DFT results

[DFT-PBEsol] M'-YTaO4, starting from the P2/c structure: min. NN distance for Ta = 1.876 Å